Calculated properties

At the r2SCAN+rVV10 level, spinel cadmium ferrite (Fd-3m) shows a shear modulus of 46 GPa and a modulus of elasticity of 127 GPa.
At the r2SCAN meta-GGA level, MgAgGa (Pnma) shows a shear modulus of 26.8 GPa and a modulus of elasticity of 71 GPa.
According to r2SCAN+U, ZnFeBTe4O12 (I212121) has a shear modulus of 21.4 GPa and a modulus of elasticity of 52.1 GPa.
According to r2SCAN meta-GGA, LaY3S4 (I4/mmm) has a shear modulus of 45 GPa.
According to GGA-PBE, Cu2B3S2 (I4/m) has a shear modulus of 11 GPa and a modulus of elasticity of 28 GPa.
At the r2SCAN+rVV10 level, Li2EuBe2Ge2 (R-3m) shows a shear modulus of 35 GPa and a modulus of elasticity of 83 GPa.
According to GGA-PBE, Nowotny–Juza lithium zinc nitride has a shear modulus of 83 GPa and a modulus of elasticity of 200 GPa.
At the r2SCAN+rVV10 level, rutile germanium dioxide shows a shear modulus of 150 GPa and a modulus of elasticity of 376 GPa. Experiment gives it a shear modulus of 150 GPa (tetragonal, isotropic average) and a Young's modulus of 378 GPa (tetragonal, isotropic average).
According to r2SCAN meta-GGA, BaAl2 (Imma) has a shear modulus of 33 GPa and a modulus of elasticity of 77 GPa.
According to r2SCAN meta-GGA, Gd2B3 (Cmcm) has a shear modulus of 76 GPa and a modulus of elasticity of 176 GPa.
At the r2SCAN meta-GGA level, Rh3Tl4Bi2 (I4/mcm) shows a shear modulus of 32 GPa and a modulus of elasticity of 86 GPa.
At the r2SCAN meta-GGA level, MgNiAl2 (Cmcm) shows a shear modulus of 51 GPa and a modulus of elasticity of 130 GPa.
At the r2SCAN meta-GGA level, Mn2O3 (Pmma) shows a shear modulus of 64 GPa and a modulus of elasticity of 172 GPa.
According to r2SCAN+rVV10, YAgZnAs2 (P3m1) has a shear modulus of 28 GPa and a modulus of elasticity of 75 GPa.
At the r2SCAN+rVV10 level, Th3Pt3Sb4 (I-43d) shows a shear modulus of 63 GPa and a modulus of elasticity of 162 GPa.
At the r2SCAN meta-GGA level, CaTi2O4 (Cmcm) shows a shear modulus of 98 GPa and a modulus of elasticity of 253 GPa.
At the GGA-PBE level, TmPdPtSn (F-43m) shows a shear modulus of 20.1 GPa and a modulus of elasticity of 57 GPa.
At the GGA-PBE level, LaPd5Al2 (I4/mmm) shows a shear modulus of 44 GPa and a modulus of elasticity of 118 GPa.
According to r2SCAN meta-GGA, matlockite (PbClF) (P4/nmm) has a shear modulus of 21 GPa and a modulus of elasticity of 56 GPa.
According to GGA-PBE, Sc4Mg4B6O5 (R-3m) has a shear modulus of 142 GPa and a modulus of elasticity of 333 GPa.
According to GGA-PBE, Ca2Er2Mg3 (I4/mmm) has a shear modulus of 18 GPa and a modulus of elasticity of 45 GPa.
At the r2SCAN meta-GGA level, Ta3ReS6 (P6322) shows a shear modulus of 94.2 GPa and a modulus of elasticity of 229 GPa.
According to GGA-PBE, Be3N2 (P63/mmc) has a shear modulus of 174 GPa and a modulus of elasticity of 411 GPa.
According to GGA-PBE, Hf2Cr3Fe (R-3m) has a shear modulus of 66.1 GPa and a modulus of elasticity of 177 GPa.
At the r2SCAN meta-GGA level, Ti3B4O (R-3m) shows a shear modulus of 208 GPa and a modulus of elasticity of 488 GPa.
According to r2SCAN+rVV10, Tl2Hg3Se4 (Pbcn) has a shear modulus of 10 GPa and a modulus of elasticity of 26 GPa.
According to r2SCAN+rVV10, copper titanate (P4/nmm) has a shear modulus of 71 GPa and a modulus of elasticity of 181 GPa.
According to r2SCAN+rVV10, TlLuZr3S8 (R-3m) has a shear modulus of 20 GPa and a modulus of elasticity of 49 GPa.
At the r2SCAN meta-GGA level, B2 LuHg shows a shear modulus of 34 GPa and a modulus of elasticity of 89 GPa.
At the r2SCAN meta-GGA level, Sc4Ru7As6 (Im-3m) shows a shear modulus of 104 GPa and a modulus of elasticity of 262 GPa.
At the r2SCAN meta-GGA level, LuFe2Si2 (Pbcm) shows a shear modulus of 104 GPa and a modulus of elasticity of 248 GPa.
According to r2SCAN meta-GGA, iron disilicide (C2/m) has a shear modulus of 107 GPa and a modulus of elasticity of 266 GPa. As measured, FeSi2 (Cmce) has a Young's modulus of 205 GPa.